First-principles data

We ran r²SCAN+rVV10 on HfO<sub>2</sub> (polar orthorhombic Pca2₁) doped with Ba on 6.25% of the cation sublattice and charge-balanced by vacancies on 3.12% of O sites ((001) film, in-plane biaxial strain 0%, a single quasi-random Hf<sub>30</sub>Ba<sub>2</sub>O<sub>62</sub> configuration) (remark: not checked against measurements) and found that its cell parameter a is 5.278 angstrom, its lattice constant b is 5.013 angstrom and its c-axis length is 5.103 angstrom. When interstitial H in amorphous In-Ga-Zn oxide (In:Ga:Zn = 4:1:1) (174-atom sample no. 4) is calculated with HSE06 + transition-state theory with r²SCAN prefactors (remark: a learned potential made the glass; the activation energy is too high, to judge by measurements), the effective activation energy of defect diffusion, charge state +1, 100 to 400 °C is 1.39 eV and the base-10 logarithm of the diffusivity prefactor D<sub>0</sub> in cm²/s in the +1 charge state, 100–400 °C is -0.8. We ran rev-vdW-DF2 on the reaction SiCH3* → CH3* + Si* on Al-terminated θ-CuAl2(001) (remark: this method missed its lab check) and found that its E<sub>a</sub> from the adsorbed reactant is 0.79 eV. We ran r²SCAN ΔSCF on an In atom (neighbours O at 2.09, 2.18, 2.22, 2.27 and 2.43 Å; H at 1.80 Å; nearest metal In at 3.08 Å; 1.8 Å from the defect) at an O vacancy holding two H (charge +2; as one H on metal and a hydroxyl; the missing O was bonded to 3 In; nearest metals In at 2.1 Å, In at 2.5 Å, Zn at 2.8 Å, In at 2.9 Å and Zn at 3.4 Å) in amorphous phase of In-Ga-Zn-O with 4:2:3 cation stoichiometry (remark: not checked against measurements; a learned potential made the glass; without the cell's charged background, about 0.2 eV higher per unit of positive charge) and found that its In 3d binding energy relative to the average for indium in the defect-free film is 0.08 eV.